DFT results

Crystal	Case	Method	Remark	Result
gas-phase reaction AsH2Ph → AsH2 + Ph	-	ωB97M(2)//PBE0-D3(BJ)	not checked against measurements	BDE_298 314.5 kJ/mol
gas-phase reaction AsCl2(NHMe) → AsCl2 + NHMe	-	ωB97M(2)//PBE0-D3(BJ)	not checked against measurements	BDE_298 281.1 kJ/mol
gas-phase reaction WBr5 → WBr4 + Br	-	CCSD(T)//PBE0-D3(BJ)	spin-orbit coupling is treated only roughly	BDE_298 193.2 kJ/mol
gas-phase reaction SeMe(OMe) → SeMe + OMe	-	PBE0-D3(BJ)	not checked against measurements	BDE_298 206.3 kJ/mol; ΔS of reaction at T = 298 K and p = 1 bar 150 J/(mol K)
the gas-phase reaction La(tBu)3 → La(tBu)2 + tBu	-	PBE0-D3(BJ)	not checked against measurements	BDE_298 220.1 kJ/mol; ΔS of reaction at T = 298 K and p = 1 bar 192 J/(mol K)
gas-phase reaction BMe2F → BMeF + Me	-	ωB97M(2)//PBE0-D3(BJ)	not checked against measurements	BDE_298 447.2 kJ/mol
the gas-phase reaction Hf(NMe2)3 → Hf(NMe2)2 + NMe2	-	ωB97M-V//PBE0-D3(BJ)	not checked against measurements	BDE_298 347.0 kJ/mol; free energy change ΔG for the reaction at 298 K, 1 bar 295 kJ/mol; free energy change ΔG for the reaction at 500 K, 1 bar 258 kJ/mol; free energy change ΔG for the reaction at 700 K, 1 bar 222 kJ/mol
the gas-phase reaction Ga(SiH3)Cl2 → GaCl2 + SiH3	-	ωB97M(2)//PBE0-D3(BJ)	not checked against measurements	BDE_298 290.4 kJ/mol
gas-phase reaction AlH3(py) → AlH3 + pyridine	py: pyridine	CCSD(T)//PBE0-D3(BJ)	-	BDE_298 125.2 kJ/mol
gas-phase reaction TiCl(OH)3 → TiCl(OH)2 + OH	-	PBE0-D3(BJ)	not checked against measurements	BDE_298 422.2 kJ/mol; ΔS of reaction at T = 298 K and p = 1 bar 167 J/(mol K)
gas-phase reaction ScCp2(hmds) → ScCp2 + hmds	hmds: bis(trimethylsilyl)amido	ωB97M(2)//PBE0-D3(BJ)	not checked against measurements	BDE_298 430.9 kJ/mol
gas-phase reaction TaBr → Ta + Br	-	PBE0-D3(BJ)	spin-orbit coupling is treated only roughly; a ground state's spin is unsure	BDE_298 344.8 kJ/mol; ΔS of reaction at T = 298 K and p = 1 bar 92 J/(mol K)
gas-phase reaction Ba(OiPr)2 → Ba(OiPr) + OiPr	-	CCSD(T)//PBE0-D3(BJ)	not checked against measurements	BDE_298 391.6 kJ/mol
gas-phase reaction AlMe2(NSi2H6) → AlMe2 + NSi2H6	NSi2H6: disilylamido	CCSD(T)//PBE0-D3(BJ)	not checked against measurements	BDE_298 490.6 kJ/mol
gas-phase reaction TiCl3(NSi2H6) → TiCl3 + NSi2H6	NSi2H6: disilylamido	ωB97M-V//PBE0-D3(BJ)	not checked against measurements; unsure, as CCSD(T) disagrees	BDE_298 345.4 kJ/mol; free energy change ΔG for the reaction at 298 K, 1 bar 287 kJ/mol; free energy change ΔG for the reaction at 500 K, 1 bar 248 kJ/mol; free energy change ΔG for the reaction at 700 K, 1 bar 211 kJ/mol
gas-phase reaction WI3 → WI2 + I	-	ωB97M-V//PBE0-D3(BJ)	-	BDE_298 277.6 kJ/mol; free energy change ΔG for the reaction at 298 K, 1 bar 236 kJ/mol; free energy change ΔG for the reaction at 500 K, 1 bar 206 kJ/mol; free energy change ΔG for the reaction at 700 K, 1 bar 177 kJ/mol